Q: What does DFT-PBEsol give for orthorhombic Zn4SSe2Te in Pmm2, orthorhombic?
A: The V/N is 22.8 Å^3/atom.

Q: What does DFT (LDA) give for PtPdNi2Si4 in Pm (+1.6% biaxial strain in the (001) plane)?
A: The electronic density of states near the Fermi level (within about 0.2 eV) is 0.249 states/eV per atom, the strain-induced change in total energy is 6.195 meV/atom and the direction-averaged in-plane stress σip (positive for tension) is 4.455 GPa.